the third transition state in the aqueous cleavage of the Ge-Ge bond of Ge(OH)2F-GeH3 (a cluster model of germanium) by HF, 3 further explicit waters, etchant at 1 mol/L, associative path; at this point: 2 H transfers by ωB97M-V/SMD//B3LYP-D4 -> intrinsic atomic orbital charge on the central Ge 1.89 e, intrinsic atomic orbital charge on the leaving Ge -0.17 e